Calculated properties

Task: estimate the PET-OMat-S (machine-learned potential) result for V4Co3Pd3 (Pm).
Answer: E_mix (ref. V2Co3 and V2Pd3, both Cmcm) 63.25 meV per atom